DFT results

Au3AlGa2O6 (C2/m, No. 12) by MACE-MPA-0 (machine-learned potential) (remark: without LO-TO splitting) → highest phonon wavenumber at q = 0 (without LO–TO splitting) 563 cm^-1
LiHfNO (P-6m2, No. 187) by PET-MAD-S 1.6 (machine-learned potential) (remark: without LO-TO splitting) → highest phonon wavenumber at q = 0 (without LO–TO splitting) 629 cm^-1
BaLaCu2As2 (P-3m1, No. 164) by DFT-PBEsol (remark: without LO-TO splitting) → highest phonon wavenumber at q = 0 (without LO–TO splitting) 220 cm^-1
epsilon-dititanium nitride (P42/mnm, No. 136) by GFN1-xTB (tight binding) (remark: without LO-TO splitting) → highest phonon wavenumber at q = 0 (without LO–TO splitting) 359 cm^-1
Ba2NiAgAs2 (P-6m2, No. 187) by PET-OMat-S (machine-learned potential) (remark: without LO-TO splitting) → highest phonon wavenumber at q = 0 (without LO–TO splitting) 196 cm^-1
CaHfGa (P4/nmm) by DFT-PBEsol (remark: without LO-TO splitting) → highest phonon wavenumber at q = 0 (without LO–TO splitting) 184 cm^-1
L21 NbNi2Sn by PET-OMat-S (machine-learned potential) (remark: without LO-TO splitting) → highest phonon wavenumber at q = 0 (without LO–TO splitting) 183 cm^-1
Sc2In2AlN5 (R-3m, No. 166), at p = 4.5 GPa by DFT-PBEsol (remark: without LO-TO splitting) → highest phonon wavenumber at q = 0 (without LO–TO splitting) 676 cm^-1
Pb5Se4Te (R-3m), at 2 GPa by GFN1-xTB (tight binding) (remark: without LO-TO splitting) → highest phonon wavenumber at q = 0 (without LO–TO splitting) 195 cm^-1
TaW7 (P4/mmm) by GFN1-xTB (tight binding) (remark: without LO-TO splitting) → highest phonon wavenumber at q = 0 (without LO–TO splitting) 251 cm^-1
CuIn2AsSe2 (I-4m2) by DFT-PBEsol (remark: without LO-TO splitting) → highest phonon wavenumber at q = 0 (without LO–TO splitting) 219 cm^-1
Ru4Zn3NiP4 (P-43m, No. 215) by hybrid DFT (HSE06) (remark: without LO-TO splitting) → highest phonon wavenumber at q = 0 (without LO–TO splitting) 393 cm^-1